free pair of neutral tantalum and lead atoms, lowest electronic state found, spin-unrestricted; scalar-relativistic CCSD(T) (remark: less sure, as one determinant describes the pair poorly; unlike r2SCAN's); N↑ − N↓ at 1.6 Å separation 1